Simulation summary

Q: What does LAK with a full core hole on r2SCAN geometries give for an O atom (neighbours Ga at 1.87 Å (which has 4 O), Ga at 1.89 Å (4 O), In at 2.13 Å (5 O)) in low-density a-InGaZnO4 (ρ = 4.75 g/cm³) (defect-free melt-quenched model 6, after rearrangement to a lower-energy configuration, 1 eV broadening, energies calibrated against the measured peak of ZnO) (remark: such values missed their lab check; a learned potential made the glass)?
A: The oxygen K-edge photoabsorption onset (defined by σ reaching 0.25 Mb) is 532.16 eV, the center of gravity of the O K-edge absorption from 528 to 548 eV is 538.53 eV and the O K-edge XAS peak position (only peak) is 534.7 eV.

Task: estimate the LAK with a full core hole on r2SCAN geometries result for an O atom (neighbours Ga at 1.87 Å (which has 4 O), Ga at 1.88 Å (5 O), Ga at 1.91 Å (5 O)) in amorphous indium gallium oxide with an atomic In:Ga ratio of 1:5 (quenched sample no. 7, free of defects, convolved with a 1 eV broadening function, energies calibrated on the observed peak of ZnO) (remark: such values missed their lab check; a learned potential made the glass).
Answer: oxygen K-edge photoabsorption onset (defined by σ reaching 0.25 Mb) 532.75 eV, center of gravity of the O K-edge absorption from 528 to 548 eV 538.94 eV, oxygen K-edge absorption peak energy (1st of 3 peaks) 534.6 eV, energy of the 2nd of 3 peaks in the O K-edge XANES 541.5 eV and energy position of peak 3 of 3 in the O K-edge absorption spectrum 544.5 eV

Task: estimate the r2SCAN with a full core hole result for an O atom (neighbours Ga at 1.84 Å (which has 4 O), Zn at 2.01 Å (4 O), Zn at 2.04 Å (4 O), Ga at 2.22 Å (5 O)) in amorphous gallium zinc oxide with an atomic Ga:Zn ratio of 1:1 (quenched sample no. 7, free of defects, convolved with a 1 eV broadening function, energies calibrated on the observed peak of ZnO) (remark: such values missed their lab check; a learned potential made the glass).
Answer: oxygen K-edge photoabsorption onset (defined by σ reaching 0.25 Mb) 532.31 eV, center of gravity of the O K-edge absorption from 528 to 548 eV 538.57 eV, oxygen K-edge absorption peak energy (1st of 3 peaks) 534.7 eV, energy of the 2nd of 3 peaks in the O K-edge XANES 536.9 eV and energy position of peak 3 of 3 in the O K-edge absorption spectrum 543.6 eV

Task: estimate the r2SCAN with half a core hole result for an O atom (of a hydroxyl; neighbours In at 2.15 Å (which has 6 O), In at 2.25 Å (6 O), In at 2.27 Å (6 O); H at 0.992 Å; 0.99 Å from the defect) at interstitial H (charge +1; as a hydroxyl; nearest metals In at 2.6 Å, In at 2.6 Å, In at 2.6 Å, In at 2.7 Å and In at 2.8 Å) in amorphous In2O3 (broadened by 1 eV, energy scale aligned to the experimental peak of ZnO) (remark: such values missed their lab check; a learned potential made the glass).
Answer: oxygen K-edge photoabsorption onset (defined by σ reaching 0.25 Mb) 533.50 eV, center of gravity of the O K-edge absorption from 528 to 548 eV 540.01 eV, oxygen K-edge absorption peak energy (1st of 3 peaks) 535.0 eV, energy of the 2nd of 3 peaks in the O K-edge XANES 539.1 eV and energy position of peak 3 of 3 in the O K-edge absorption spectrum 541.1 eV

Task: estimate the r2SCAN with half a core hole result for an O atom (neighbours In at 2.09 Å (which has 5 O), In at 2.13 Å (5 O), In at 2.22 Å (6 O), In at 2.60 Å (6 O)) in amorphous In-Ga-Zn-O (In:Ga:Zn = 10:1:1) (quenched sample no. 6, free of defects, convolved with a 1 eV broadening function, energies calibrated on the observed peak of ZnO) (remark: such values missed their lab check; a learned potential made the glass).
Answer: oxygen K-edge photoabsorption onset (defined by σ reaching 0.25 Mb) 530.93 eV, center of gravity of the O K-edge absorption from 528 to 548 eV 538.06 eV, oxygen K-edge absorption peak energy (1st of 3 peaks) 532.3 eV, energy of the 2nd of 3 peaks in the O K-edge XANES 535.1 eV and energy position of peak 3 of 3 in the O K-edge absorption spectrum 538.2 eV

Task: estimate the r2SCAN with a full core hole result for an O atom (neighbours Ga at 1.84 Å (which has 4 O), Ga at 1.88 Å (3 O), Zn at 1.94 Å (4 O); 2.94 Å from the defect) at an O vacancy (charge 0; the missing O was bonded to 3 Ga; nearest metals Ga at 1.4 Å, Ga at 1.9 Å, Ga at 2.7 Å, Zn at 3.2 Å and Ga at 3.5 Å) in amorphous gallium zinc oxide with an atomic Ga:Zn ratio of 2:1 (broadened by 1 eV, energy scale aligned to the experimental peak of ZnO) (remark: such values missed their lab check; a learned potential made the glass).
Answer: oxygen K-edge photoabsorption onset (defined by σ reaching 0.25 Mb) 532.41 eV, center of gravity of the O K-edge absorption from 528 to 548 eV 538.92 eV, oxygen K-edge absorption peak energy (1st of 2 peaks) 537.5 eV and energy of the 2nd of 2 peaks in the O K-edge XANES 545.3 eV

Task: estimate the LAK with a full core hole on r2SCAN geometries result for an O atom (neighbours In at 2.11 Å (which has 6 O), In at 2.12 Å (6 O), In at 2.14 Å (6 O), In at 2.34 Å (6 O)) in amorphous In-Ga oxide (In:Ga = 3:1) (defect-free, quenched sample 3, 1 eV broadening, energy scale calibrated to ZnO's measured peak) (remark: such values missed their lab check; a learned potential made the glass).
Answer: oxygen K-edge photoabsorption onset (defined by σ reaching 0.25 Mb) 531.74 eV, center of gravity of the O K-edge absorption from 528 to 548 eV 538.39 eV, oxygen K-edge absorption peak energy (1st of 2 peaks) 533.5 eV and energy of the 2nd of 2 peaks in the O K-edge XANES 540.0 eV

Task: estimate the LAK with a full core hole on r2SCAN geometries result for an O atom (neighbours Zn at 2.01 Å (which has 4 O), In at 2.09 Å (5 O), In at 2.14 Å (6 O)) in amorphous In-Ga-Zn-O (In:Ga:Zn = 3:1:2) (quenched sample no. 7, free of defects, convolved with a 1 eV broadening function, energies calibrated on the observed peak of ZnO) (remark: such values missed their lab check; a learned potential made the glass).
Answer: oxygen K-edge photoabsorption onset (defined by σ reaching 0.25 Mb) 530.89 eV, center of gravity of the O K-edge absorption from 528 to 548 eV 538.17 eV, oxygen K-edge absorption peak energy (1st of 3 peaks) 533.7 eV, energy of the 2nd of 3 peaks in the O K-edge XANES 537.6 eV and energy position of peak 3 of 3 in the O K-edge absorption spectrum 542.5 eV

Task: estimate the r2SCAN with half a core hole result for an O atom (neighbours Zn at 1.97 Å (which has 4 O), Zn at 1.99 Å (4 O), In at 2.11 Å (5 O), In at 2.23 Å (6 O)) in amorphous indium zinc oxide with an atomic In:Zn ratio of 1:2 (quenched sample no. 6, free of defects, convolved with a 1 eV broadening function, energies calibrated on the observed peak of ZnO) (remark: such values missed their lab check; a learned potential made the glass).
Answer: oxygen K-edge photoabsorption onset (defined by σ reaching 0.25 Mb) 531.68 eV, center of gravity of the O K-edge absorption from 528 to 548 eV 538.62 eV, oxygen K-edge absorption peak energy (1st of 4 peaks) 535.1 eV, energy of the 2nd of 4 peaks in the O K-edge XANES 537.5 eV, energy position of peak 3 of 4 in the O K-edge absorption spectrum 539.5 eV and O K-edge NEXAFS peak position (4th of 4) 544.4 eV

Task: estimate the LAK with a full core hole on r2SCAN geometries result for an O atom (of a hydroxyl; neighbours In at 2.12 Å (which has 5 O), In at 2.21 Å (6 O); H at 0.993 Å; 0.99 Å from the defect) at interstitial H (charge +1; as a hydroxyl; nearest metals In at 2.6 Å, In at 2.7 Å, In at 2.8 Å, In at 2.9 Å and In at 3.1 Å) in amorphous indium zinc oxide with an atomic In:Zn ratio of 5:1 (broadened by 1 eV, energy scale aligned to the experimental peak of ZnO) (remark: such values missed their lab check; a learned potential made the glass).
Answer: oxygen K-edge photoabsorption onset (defined by σ reaching 0.25 Mb) 532.88 eV, center of gravity of the O K-edge absorption from 528 to 548 eV 539.08 eV, oxygen K-edge absorption peak energy (1st of 2 peaks) 534.6 eV and energy of the 2nd of 2 peaks in the O K-edge XANES 538.2 eV

Task: estimate the r2SCAN with a full core hole result for an O atom (of a hydroxyl; neighbours Ga at 1.87 Å (which has 4 O), In at 2.25 Å (6 O); H at 0.971 Å; 0.97 Å from the defect) at interstitial H (charge +1; as a hydroxyl; nearest metals Ga at 2.3 Å, In at 2.8 Å, Ga at 3.0 Å, Zn at 3.1 Å and Ga at 3.2 Å) in amorphous In-Ga-Zn oxide (In:Ga:Zn = 1:4:1) (1 eV broadening, energy scale calibrated to ZnO's measured peak) (remark: such values missed their lab check; a learned potential made the glass; includes a lasting rearrangement of the glass).
Answer: oxygen K-edge photoabsorption onset (defined by σ reaching 0.25 Mb) 533.98 eV, center of gravity of the O K-edge absorption from 528 to 548 eV 539.10 eV, oxygen K-edge absorption peak energy (1st of 2 peaks) 535.9 eV and energy of the 2nd of 2 peaks in the O K-edge XANES 539.3 eV

Q: What does LAK with a full core hole on r2SCAN geometries give for an O atom (of a hydroxyl; neighbours Ga at 1.91 Å (which has 5 O), Ga at 2.07 Å (5 O), In at 2.31 Å (6 O); H at 1.003 Å; 1.0 Å from the defect) at interstitial H (charge +1; as a hydroxyl; nearest metals Ga at 2.3 Å, Ga at 2.5 Å, Ga at 2.6 Å, In at 2.8 Å and In at 2.9 Å) in amorphous indium gallium oxide with an atomic In:Ga ratio of 1:2 (broadened by 1 eV, energy scale aligned to the experimental peak of ZnO) (remark: such values missed their lab check; a learned potential made the glass)?
A: The oxygen K-edge photoabsorption onset (defined by σ reaching 0.25 Mb) is 534.65 eV, the center of gravity of the O K-edge absorption from 528 to 548 eV is 539.82 eV, the oxygen K-edge absorption peak energy (1st of 2 peaks) is 538.2 eV and the energy of the 2nd of 2 peaks in the O K-edge XANES is 540.0 eV.

Task: estimate the LAK with a full core hole on r2SCAN geometries result for the O atom (of those within 4 Å) whose 1s level changes most at an O vacancy (charge +2) in amorphous In-Ga-Zn-O (In:Ga:Zn = 3:1:1) (remark: such values missed their lab check; a learned potential made the glass; some sites aren't minima in HSE06; some sites include a lasting rearrangement of the glass).
Answer: site-averaged O K-edge XANES onset energy (4 sites with 3 In nearest neighbors, 0.25 Mb cross-section criterion, 1 eV broadening, energy scale aligned with the measured ZnO peak) 531.16 eV, site-averaged O K-edge XANES onset energy (4 sites with 4 In nearest neighbors, 0.25 Mb cross-section criterion, 1 eV broadening, energy scale aligned with the measured ZnO peak) 531.12 eV, 5-site average of the K-shell photoabsorption threshold E_th of O in a coordination environment of 1 In, 1 Ga and 1 Zn (0.25 Mb crossing, 1 eV smearing, calibrated to the experimental ZnO peak position) 531.45 eV, spectral center of mass of the oxygen K-edge XAS within 528–548 eV, after 1 eV broadening and alignment to the measured ZnO peak, mean over 34 sites 538.31 eV, O K-edge XANES centroid energy (min. of 34 sites, range 528–548 eV, broadening 1 eV, calibrated to the expt. ZnO peak) 537.72 eV and normalized first moment of the O K-edge XAS over 528–548 eV (1 eV broadening, energy axis aligned to the experimental ZnO peak, highest of 34 sites) 538.81 eV

Q: What does LAK with a full core hole on r2SCAN geometries give for an O atom (neighbours Zn at 2.02 Å (which has 4 O), Zn at 2.03 Å (4 O), In at 2.10 Å (5 O), In at 2.23 Å (5 O)) in amorphous indium zinc oxide with an atomic In:Zn ratio of 1:5 (quenched sample no. 4, free of defects, convolved with a 1 eV broadening function, energies calibrated on the observed peak of ZnO) (remark: such values missed their lab check; a learned potential made the glass)?
A: The oxygen K-edge photoabsorption onset (defined by σ reaching 0.25 Mb) is 531.46 eV, the center of gravity of the O K-edge absorption from 528 to 548 eV is 538.51 eV, the oxygen K-edge absorption peak energy (1st of 4 peaks) is 532.8 eV, the energy of the 2nd of 4 peaks in the O K-edge XANES is 538.5 eV, the energy position of peak 3 of 4 in the O K-edge absorption spectrum is 542.9 eV and the O K-edge NEXAFS peak position (4th of 4) is 547.2 eV.

Q: What does LAK with a full core hole on r2SCAN geometries give for an O atom (neighbours Zn at 1.96 Å (which has 4 O), Zn at 1.96 Å (4 O), Zn at 2.01 Å (4 O), Zn at 2.02 Å (4 O)) in amorphous gallium zinc oxide with an atomic Ga:Zn ratio of 1:5 (quenched sample no. 7, free of defects, convolved with a 1 eV broadening function, energies calibrated on the observed peak of ZnO) (remark: such values missed their lab check; a learned potential made the glass)?
A: The oxygen K-edge photoabsorption onset (defined by σ reaching 0.25 Mb) is 531.57 eV, the center of gravity of the O K-edge absorption from 528 to 548 eV is 538.86 eV, the oxygen K-edge absorption peak energy (1st of 3 peaks) is 534.2 eV, the energy of the 2nd of 3 peaks in the O K-edge XANES is 537.5 eV and the energy position of peak 3 of 3 in the O K-edge absorption spectrum is 545.2 eV.

Task: estimate the r2SCAN with a full core hole result for an O atom (of a hydroxyl; neighbours Ga at 1.85 Å (which has 4 O), Zn at 2.01 Å (5 O); H at 0.966 Å; 0.97 Å from the defect) at interstitial H (charge +1; as a hydroxyl; nearest metals Ga at 2.5 Å, Zn at 2.6 Å, Ga at 2.8 Å, Ga at 3.4 Å and Zn at 3.5 Å) in amorphous gallium zinc oxide with an atomic Ga:Zn ratio of 5:1 (broadened by 1 eV, energy scale aligned to the experimental peak of ZnO) (remark: such values missed their lab check; a learned potential made the glass; includes a lasting rearrangement of the glass).
Answer: oxygen K-edge photoabsorption onset (defined by σ reaching 0.25 Mb) 533.83 eV, center of gravity of the O K-edge absorption from 528 to 548 eV 539.64 eV, oxygen K-edge absorption peak energy (1st of 4 peaks) 535.4 eV, energy of the 2nd of 4 peaks in the O K-edge XANES 537.5 eV, energy position of peak 3 of 4 in the O K-edge absorption spectrum 543.0 eV and O K-edge NEXAFS peak position (4th of 4) 547.2 eV

Task: estimate the LAK with a full core hole on r2SCAN geometries result for an O atom (neighbours Ga at 1.86 Å (which has 4 O), Zn at 1.95 Å (4 O), Zn at 1.97 Å (4 O), In at 2.32 Å (6 O)) in amorphous In-Ga-Zn-O (In:Ga:Zn = 1:3:2) (quenched sample no. 7, free of defects, convolved with a 1 eV broadening function, energies calibrated on the observed peak of ZnO) (remark: such values missed their lab check; a learned potential made the glass).
Answer: oxygen K-edge photoabsorption onset (defined by σ reaching 0.25 Mb) 532.84 eV, center of gravity of the O K-edge absorption from 528 to 548 eV 538.62 eV, oxygen K-edge absorption peak energy (1st of 3 peaks) 535.1 eV, energy of the 2nd of 3 peaks in the O K-edge XANES 538.1 eV and energy position of peak 3 of 3 in the O K-edge absorption spectrum 544.1 eV

Task: estimate the LAK with a full core hole on r2SCAN geometries result for an O atom (of a hydroxyl; neighbours Zn at 2.01 Å (which has 4 O), Ga at 2.03 Å (5 O), Zn at 2.12 Å (4 O); H at 0.992 Å; 0.99 Å from the defect) at interstitial H (charge +1; as a hydroxyl; nearest metals Ga at 2.4 Å, Zn at 2.4 Å, Zn at 2.6 Å, In at 2.6 Å and In at 2.7 Å) in amorphous In-Ga-Zn-O (In:Ga:Zn = 3:2:1) (broadened by 1 eV, energy scale aligned to the experimental peak of ZnO) (remark: such values missed their lab check; a learned potential made the glass).
Answer: oxygen K-edge photoabsorption onset (defined by σ reaching 0.25 Mb) 533.73 eV, center of gravity of the O K-edge absorption from 528 to 548 eV 539.99 eV, oxygen K-edge absorption peak energy (1st of 2 peaks) 536.4 eV and energy of the 2nd of 2 peaks in the O K-edge XANES 539.5 eV